First-principles data

MoW₄CAs₄ [P3m1, #156], -2.25% biaxial strain in the (11-20) plane by DFT (PBE) => calculated band gap E_g 0.00 eV
Li₂H₂OTe [Pm, #6] by DFT (PBE) => calculated E_g (direct) 0.897 eV